GeBi2Sb2Te7 in P-3m1
functional: DFT (LDA)
electron effective mass m*: 0.11 m₀

Nb5LaK2O15 in P4/mbm, no. 127
functional: BEEF-vdW
electron effective mass m*: 0.86 m₀

HfAg2TeO6 in R3, no. 146
functional: DFT-r2SCAN
electron effective mass m*: 0.36 m₀

C3H5NS2 in P-1, no. 2
functional: r2SCAN+D3(BJ)
electron effective mass m*: 3.28 m₀

1T-PtS2 in P-3m1
functional: optB88-vdW
electron effective mass m*: 0.28 m₀

C6H7BrO3 in P1
functional: r2SCAN+D3(BJ)
electron effective mass m*: 2.12 m₀

Al2Ga5Sb7 in I-4m2, no. 119
functional: DFT-PBEsol
electron effective mass m*: 0.02 m₀

face-centered cubic Ar
functional: r2SCAN+D3(BJ)
electron effective mass m*: 0.57 m₀
lab value: electron mass = 0.45 m_e (solid, from Wannier series of methyl iodide impurity, impurity absorption spectra)

Bi2YInO6 in Pc, -1.2% biaxial strain in the (001) plane
functional: DFT-r2SCAN
electron effective mass m*: 1.19 m₀

ordered Sn0.125Ge0.875Se0.125Te0.875 in Cm, no. 8
functional: DFT-r2SCAN
electron effective mass m*: 0.28 m₀

2H-AlAgO2, shear strain of +4.5% between the [0001] and [11-20] directions
functional: AM05
electron effective mass m*: 0.47 m₀

SnCa2O4 in I4/mmm, no. 139
functional: DFT-r2SCAN
electron effective mass m*: 0.38 m₀

Li2Si3O7 in Pbcm, no. 57, -0.8% uniaxial strain parallel to [100]
functional: DFT-r2SCAN
electron effective mass m*: 0.55 m₀

Ga2AgCuS3Te in Cm, no. 8
functional: rMS-RPBEl
electron effective mass m*: 0.11 m₀

C2H4N2S2 in P21/c, no. 14, at a pressure of 2 GPa
functional: DFT (LDA)
remark: doubtful
electron effective mass m*: 1.42 m₀

ScInPbBr6 in P312
functional: DFT-HSE06
electron effective mass m*: 2.86 m₀